DFT results

## gas-phase reaction SnF4 + H2S → SnF3(SH) + HF
transition-state theory on CCSD(T)//PBE0-D3(BJ) results
remark: not checked against measurements; the barrier from the reactants' complex may be much higher
log10(k_obs/s⁻¹) under pseudo-first-order conditions, 100 Pa co-reactant, 200 °C: 0.6
log10(k_obs/s⁻¹) under pseudo-first-order conditions, 100 Pa co-reactant, 300 °C: 1.1
log10(k_obs/s⁻¹) under pseudo-first-order conditions, 100 Pa co-reactant, 400 °C: 1.4

## gas-phase reaction SiH3(NEt2) + NH3 → SiH3(NH2) + HNEt2
transition-state theory on CCSD(T)//PBE0-D3(BJ) results
remark: not checked against measurements; the barrier from the reactants' complex may be much higher
log10(k_obs/s⁻¹) under pseudo-first-order conditions, 100 Pa co-reactant, 200 °C: -11.1
log10(k_obs/s⁻¹) under pseudo-first-order conditions, 100 Pa co-reactant, 300 °C: -8.9
log10(k_obs/s⁻¹) under pseudo-first-order conditions, 100 Pa co-reactant, 400 °C: -7.3

## the gas-phase reaction La(iPrCp)3 + H2O → La(iPrCp)2(OH) + iPrCpH
transition-state theory on r2SCAN-D4//PBE0-D3(BJ) results
remark: not checked against measurements; the saddle lies below the separated products; the barrier from the reactants' complex may be much higher
log10(k_obs/s⁻¹) under pseudo-first-order conditions, 100 Pa co-reactant, 200 °C: 0.9
log10(k_obs/s⁻¹) under pseudo-first-order conditions, 100 Pa co-reactant, 300 °C: 1.2
log10(k_obs/s⁻¹) under pseudo-first-order conditions, 100 Pa co-reactant, 400 °C: 1.4

## gas-phase reaction ZrBr4 + H2O → ZrBr3(OH) + HBr
transition-state theory on ωB97M-V//PBE0-D3(BJ) results
remark: not checked against measurements; the barrier from the reactants' complex may be much higher
log10(k_obs/s⁻¹) under pseudo-first-order conditions, 100 Pa co-reactant, 200 °C: 1.3
log10(k_obs/s⁻¹) under pseudo-first-order conditions, 100 Pa co-reactant, 300 °C: 1.7
log10(k_obs/s⁻¹) under pseudo-first-order conditions, 100 Pa co-reactant, 400 °C: 2.0

## gas-phase reaction SnMe(NMe2)3 + H2O → SnMe(NMe2)2(OH) + HNMe2
transition-state theory on PBE0-D3(BJ) results
remark: not checked against measurements; the barrier from the reactants' complex may be much higher
log10(k_obs/s⁻¹) under pseudo-first-order conditions, 100 Pa co-reactant, 200 °C: 2.3
log10(k_obs/s⁻¹) under pseudo-first-order conditions, 100 Pa co-reactant, 300 °C: 2.3
log10(k_obs/s⁻¹) under pseudo-first-order conditions, 100 Pa co-reactant, 400 °C: 2.3

## gas-phase reaction SiMeCl3 + NH3 → SiCl3(NH2) + CH4
transition-state theory on PBE0-D3(BJ) results
remark: not checked against measurements; the barrier from the reactants' complex may be much higher
log10(k_obs/s⁻¹) under pseudo-first-order conditions, 100 Pa co-reactant, 200 °C: -18.9
log10(k_obs/s⁻¹) under pseudo-first-order conditions, 100 Pa co-reactant, 300 °C: -15.2
log10(k_obs/s⁻¹) under pseudo-first-order conditions, 100 Pa co-reactant, 400 °C: -12.5

## the gas-phase reaction HfCp(NMe2)3 + H2O → HfCp(NMe2)2(OH) + HNMe2
transition-state theory on PBE0-D3(BJ) results
remark: not checked against measurements; the reactants first form a complex; the barrier from the reactants' complex may be much higher
log10(k_obs/s⁻¹) under pseudo-first-order conditions, 100 Pa co-reactant, 200 °C: 2.2
log10(k_obs/s⁻¹) under pseudo-first-order conditions, 100 Pa co-reactant, 300 °C: 2.1
log10(k_obs/s⁻¹) under pseudo-first-order conditions, 100 Pa co-reactant, 400 °C: 2.0

## the gas-phase reaction NbI5 + NH3 → NbI4(NH2) + HI
transition-state theory on r2SCAN-D4//ωB97M-V results
remark: not checked against measurements; the saddle lies below the separated products; the barrier from the reactants' complex may be much higher
log10(k_obs/s⁻¹) under pseudo-first-order conditions, 100 Pa co-reactant, 200 °C: -1.0
log10(k_obs/s⁻¹) under pseudo-first-order conditions, 100 Pa co-reactant, 300 °C: -0.4
log10(k_obs/s⁻¹) under pseudo-first-order conditions, 100 Pa co-reactant, 400 °C: 0.0

## gas-phase reaction Al(iPr)3 + H2O → Al(iPr)2(OH) + C3H8
transition-state theory on ωB97M(2)//PBE0-D3(BJ) results
remark: not checked against measurements; the reactants first form a complex; the barrier from the reactants' complex may be much higher
log10(k_obs/s⁻¹) under pseudo-first-order conditions, 100 Pa co-reactant, 200 °C: 3.0
log10(k_obs/s⁻¹) under pseudo-first-order conditions, 100 Pa co-reactant, 300 °C: 2.8
log10(k_obs/s⁻¹) under pseudo-first-order conditions, 100 Pa co-reactant, 400 °C: 2.7

## gas-phase reaction Cu(thd)2 + H2 → CuH(thd) + Hthd, thd: 2,2,6,6-tetramethyl-3,5-heptanedionato
transition-state theory on PBE0-D3(BJ) results
remark: not checked against measurements; the saddle lies below the separated products; oxidative addition wasn't searched
log10(k_obs/s⁻¹) under pseudo-first-order conditions, 100 Pa co-reactant, 200 °C: -8.4
log10(k_obs/s⁻¹) under pseudo-first-order conditions, 100 Pa co-reactant, 300 °C: -6.1
log10(k_obs/s⁻¹) under pseudo-first-order conditions, 100 Pa co-reactant, 400 °C: -4.6

## gas-phase reaction Bi(OiPr)3 + NH3 → Bi(NH2)(OiPr)2 + iPrOH
transition-state theory on ωB97M-V//PBE0-D3(BJ) results
remark: not checked against measurements; the barrier from the reactants' complex may be much higher
log10(k_obs/s⁻¹) under pseudo-first-order conditions, 100 Pa co-reactant, 200 °C: -2.7
log10(k_obs/s⁻¹) under pseudo-first-order conditions, 100 Pa co-reactant, 300 °C: -1.7
log10(k_obs/s⁻¹) under pseudo-first-order conditions, 100 Pa co-reactant, 400 °C: -1.0

## gas-phase reaction Zn(dmap)2 + H2O → Zn(OH)(dmap) + Hdmap, dmap: 1-dimethylamino-2-propoxo
transition-state theory on r2SCAN-D4//PBE0-D3(BJ) results
remark: not checked against measurements; the saddle lies below the separated products; the reactants first form a complex; the barrier from the reactants' complex may be much higher
log10(k_obs/s⁻¹) under pseudo-first-order conditions, 100 Pa co-reactant, 200 °C: 4.6
log10(k_obs/s⁻¹) under pseudo-first-order conditions, 100 Pa co-reactant, 300 °C: 5.1
log10(k_obs/s⁻¹) under pseudo-first-order conditions, 100 Pa co-reactant, 400 °C: 4.7

## the gas-phase reaction Mo(iPrCp)2H2 + NH3 → Mo(iPrCp)2H(NH2) + H2
transition-state theory on ωB97M-V//PBE0-D3(BJ) results
remark: not checked against measurements; the barrier from the reactants' complex may be much higher
log10(k_obs/s⁻¹) under pseudo-first-order conditions, 100 Pa co-reactant, 200 °C: -28.1
log10(k_obs/s⁻¹) under pseudo-first-order conditions, 100 Pa co-reactant, 300 °C: -22.7
log10(k_obs/s⁻¹) under pseudo-first-order conditions, 100 Pa co-reactant, 400 °C: -18.9

## the gas-phase reaction Te(iPr)2 + H2O → Te(iPr)(OH) + C3H8
transition-state theory on ωB97M(2)//PBE0-D3(BJ) results
remark: not checked against measurements; the barrier from the reactants' complex may be much higher
log10(k_obs/s⁻¹) under pseudo-first-order conditions, 100 Pa co-reactant, 200 °C: -25.1
log10(k_obs/s⁻¹) under pseudo-first-order conditions, 100 Pa co-reactant, 300 °C: -20.2
log10(k_obs/s⁻¹) under pseudo-first-order conditions, 100 Pa co-reactant, 400 °C: -16.8

## gas-phase reaction Pd(iPr-amd)2 + H2O → Pd(OH)(iPr-amd) + HiPr-amd, iPr-amd: N,N'-diisopropylacetamidinato
transition-state theory on PBE0-D3(BJ) results
remark: not checked against measurements; the saddle lies below the separated products; the barrier from the reactants' complex may be much higher
log10(k_obs/s⁻¹) under pseudo-first-order conditions, 100 Pa co-reactant, 200 °C: -1.8
log10(k_obs/s⁻¹) under pseudo-first-order conditions, 100 Pa co-reactant, 300 °C: -0.7
log10(k_obs/s⁻¹) under pseudo-first-order conditions, 100 Pa co-reactant, 400 °C: -0.3

## gas-phase reaction Pt(MeCp)Me3 + NH3 → Pt(MeCp)Me2(NH2) + CH4
transition-state theory on PBE0-D3(BJ) results
remark: not checked against measurements; the barrier from the reactants' complex may be much higher
log10(k_obs/s⁻¹) under pseudo-first-order conditions, 100 Pa co-reactant, 200 °C: -18.2
log10(k_obs/s⁻¹) under pseudo-first-order conditions, 100 Pa co-reactant, 300 °C: -14.6
log10(k_obs/s⁻¹) under pseudo-first-order conditions, 100 Pa co-reactant, 400 °C: -12.0

## the gas-phase reaction Ga(iPr)3 + HF → Ga(iPr)2F + C3H8
transition-state theory on PBE0-D3(BJ) results
remark: not checked against measurements; the barrier from the reactants' complex may be much higher
log10(k_obs/s⁻¹) under pseudo-first-order conditions, 100 Pa co-reactant, 200 °C: 2.2
log10(k_obs/s⁻¹) under pseudo-first-order conditions, 100 Pa co-reactant, 300 °C: 2.4
log10(k_obs/s⁻¹) under pseudo-first-order conditions, 100 Pa co-reactant, 400 °C: 2.5

## gas-phase reaction Ge(OiPr)4 + H2O → Ge(OH)(OiPr)3 + iPrOH
transition-state theory on PBE0-D3(BJ) results
remark: not checked against measurements; the barrier from the reactants' complex may be much higher
log10(k_obs/s⁻¹) under pseudo-first-order conditions, 100 Pa co-reactant, 200 °C: -4.2
log10(k_obs/s⁻¹) under pseudo-first-order conditions, 100 Pa co-reactant, 300 °C: -3.1
log10(k_obs/s⁻¹) under pseudo-first-order conditions, 100 Pa co-reactant, 400 °C: -2.4

## gas-phase reaction Al(iBu)3 + HF → Al(iBu)2F + isobutane
transition-state theory on r2SCAN-D4//PBE0-D3(BJ) results
remark: not checked against measurements; the reactants first form a complex; the barrier from the reactants' complex may be much higher
log10(k_obs/s⁻¹) under pseudo-first-order conditions, 100 Pa co-reactant, 200 °C: 6.9
log10(k_obs/s⁻¹) under pseudo-first-order conditions, 100 Pa co-reactant, 300 °C: 6.3
log10(k_obs/s⁻¹) under pseudo-first-order conditions, 100 Pa co-reactant, 400 °C: 5.8

## gas-phase reaction Ti(OiPr)4 + H2 → TiH(OiPr)3 + iPrOH
transition-state theory on ωB97M(2)//PBE0-D3(BJ) results
remark: not checked against measurements; the saddle lies below the separated products
log10(k_obs/s⁻¹) under pseudo-first-order conditions, 100 Pa co-reactant, 200 °C: -12.0
log10(k_obs/s⁻¹) under pseudo-first-order conditions, 100 Pa co-reactant, 300 °C: -9.2
log10(k_obs/s⁻¹) under pseudo-first-order conditions, 100 Pa co-reactant, 400 °C: -7.2

## gas-phase reaction Zr(NEtMe)4 + HF → ZrF(NEtMe)3 + HNEtMe
transition-state theory on r2SCAN-D4//PBE0-D3(BJ) results
remark: not checked against measurements; the reactants first form a complex; the barrier from the reactants' complex may be much higher; at the collision or kT/h limit
log10(k_obs/s⁻¹) under pseudo-first-order conditions, 100 Pa co-reactant, 200 °C: 6.9
log10(k_obs/s⁻¹) under pseudo-first-order conditions, 100 Pa co-reactant, 300 °C: 6.9

## gas-phase reaction AsF3 + H2O → AsF2(OH) + HF
transition-state theory on ωB97M(2)//PBE0-D3(BJ) results
remark: not checked against measurements; the barrier from the reactants' complex may be much higher
log10(k_obs/s⁻¹) under pseudo-first-order conditions, 100 Pa co-reactant, 200 °C: -6.1
log10(k_obs/s⁻¹) under pseudo-first-order conditions, 100 Pa co-reactant, 300 °C: -4.5
log10(k_obs/s⁻¹) under pseudo-first-order conditions, 100 Pa co-reactant, 400 °C: -3.4

## gas-phase reaction Ti(OiPr)4 + H2O → Ti(OH)(OiPr)3 + iPrOH
transition-state theory on PBE0-D3(BJ) results
remark: not checked against measurements; the saddle lies below the separated products; the barrier from the reactants' complex may be much higher
log10(k_obs/s⁻¹) under pseudo-first-order conditions, 100 Pa co-reactant, 200 °C: 0.4
log10(k_obs/s⁻¹) under pseudo-first-order conditions, 100 Pa co-reactant, 300 °C: 0.8
log10(k_obs/s⁻¹) under pseudo-first-order conditions, 100 Pa co-reactant, 400 °C: 1.0

## gas-phase reaction Ru(hfac)3 + H2O → Ru(OH)(hfac)2 + Hhfac, hfac: hexafluoroacetylacetonato
transition-state theory on r2SCAN-D4//PBE0-D3(BJ) results
remark: not checked against measurements; the saddle lies below the separated products; a lower saddle may have been missed; the barrier from the reactants' complex may be much higher
log10(k_obs/s⁻¹) under pseudo-first-order conditions, 100 Pa co-reactant, 200 °C: -9.4
log10(k_obs/s⁻¹) under pseudo-first-order conditions, 100 Pa co-reactant, 300 °C: -7.3
log10(k_obs/s⁻¹) under pseudo-first-order conditions, 100 Pa co-reactant, 400 °C: -5.9

## gas-phase reaction Rh(EtCp)(C2H4)2 + H2 → RhH(C2H4)2 + EtCpH
transition-state theory on CCSD(T)//PBE0-D3(BJ) results
remark: not checked against measurements; the saddle lies below the separated products; oxidative addition wasn't searched
log10(k_obs/s⁻¹) under pseudo-first-order conditions, 100 Pa co-reactant, 200 °C: -15.8
log10(k_obs/s⁻¹) under pseudo-first-order conditions, 100 Pa co-reactant, 300 °C: -12.3
log10(k_obs/s⁻¹) under pseudo-first-order conditions, 100 Pa co-reactant, 400 °C: -9.9

## gas-phase reaction Hf(MeCp)2Me(OMe) + NH3 → Hf(MeCp)2(NH2)(OMe) + CH4
transition-state theory on CCSD(T)//PBE0-D3(BJ) results
remark: not checked against measurements; the barrier from the reactants' complex may be much higher
log10(k_obs/s⁻¹) under pseudo-first-order conditions, 100 Pa co-reactant, 200 °C: -9.6
log10(k_obs/s⁻¹) under pseudo-first-order conditions, 100 Pa co-reactant, 300 °C: -7.6
log10(k_obs/s⁻¹) under pseudo-first-order conditions, 100 Pa co-reactant, 400 °C: -6.1

## gas-phase reaction HfCl4 + HF → HfFCl3 + HCl
transition-state theory on ωB97M-V//PBE0-D3(BJ) results
remark: not checked against measurements; the reactants first form a complex; the barrier from the reactants' complex may be much higher
log10(k_obs/s⁻¹) under pseudo-first-order conditions, 100 Pa co-reactant, 200 °C: 3.2
log10(k_obs/s⁻¹) under pseudo-first-order conditions, 100 Pa co-reactant, 300 °C: 3.3
log10(k_obs/s⁻¹) under pseudo-first-order conditions, 100 Pa co-reactant, 400 °C: 3.3

## the gas-phase reaction Rh(C5Me5)(chd) + NH3 → Rh(NH2)(chd) + C5Me5H, chd: 1,3-cyclohexadiene
transition-state theory on ωB97M(2)//PBE0-D3(BJ) results
remark: not checked against measurements; the saddle lies below the separated products; the barrier from the reactants' complex may be much higher
log10(k_obs/s⁻¹) under pseudo-first-order conditions, 100 Pa co-reactant, 200 °C: -20.2
log10(k_obs/s⁻¹) under pseudo-first-order conditions, 100 Pa co-reactant, 300 °C: -16.3
log10(k_obs/s⁻¹) under pseudo-first-order conditions, 100 Pa co-reactant, 400 °C: -13.6

## gas-phase reaction WOF4 + H2 → W(O)HF3 + HF
transition-state theory on PBE0-D3(BJ) results
remark: not checked against measurements
log10(k_obs/s⁻¹) under pseudo-first-order conditions, 100 Pa co-reactant, 200 °C: -12.9
log10(k_obs/s⁻¹) under pseudo-first-order conditions, 100 Pa co-reactant, 300 °C: -9.9
log10(k_obs/s⁻¹) under pseudo-first-order conditions, 100 Pa co-reactant, 400 °C: -7.8

## gas-phase reaction TaCl5 + HF → TaFCl4 + HCl
transition-state theory on CCSD(T)//PBE0-D3(BJ) results
remark: not checked against measurements; the reactants first form a complex; the barrier from the reactants' complex may be much higher
log10(k_obs/s⁻¹) under pseudo-first-order conditions, 100 Pa co-reactant, 200 °C: 2.8
log10(k_obs/s⁻¹) under pseudo-first-order conditions, 100 Pa co-reactant, 300 °C: 2.9
log10(k_obs/s⁻¹) under pseudo-first-order conditions, 100 Pa co-reactant, 400 °C: 2.9

## gas-phase reaction Al(acac)3 + H2O → Al(OH)(acac)2 + Hacac, acac: acetylacetonato
transition-state theory on PBE0-D3(BJ)//ωB97M-V results
remark: not checked against measurements; the barrier from the reactants' complex may be much higher
log10(k_obs/s⁻¹) under pseudo-first-order conditions, 100 Pa co-reactant, 200 °C: -6.7
log10(k_obs/s⁻¹) under pseudo-first-order conditions, 100 Pa co-reactant, 300 °C: -5.1
log10(k_obs/s⁻¹) under pseudo-first-order conditions, 100 Pa co-reactant, 400 °C: -3.9

## gas-phase reaction Ti(NEtMe)4 + HF → TiF(NEtMe)3 + HNEtMe
transition-state theory on r2SCAN-D4//PBE0-D3(BJ) results
remark: not checked against measurements; the reactants first form a complex; the barrier from the reactants' complex may be much higher
log10(k_obs/s⁻¹) under pseudo-first-order conditions, 100 Pa co-reactant, 200 °C: 6.9
log10(k_obs/s⁻¹) under pseudo-first-order conditions, 100 Pa co-reactant, 300 °C: 6.0
log10(k_obs/s⁻¹) under pseudo-first-order conditions, 100 Pa co-reactant, 400 °C: 5.4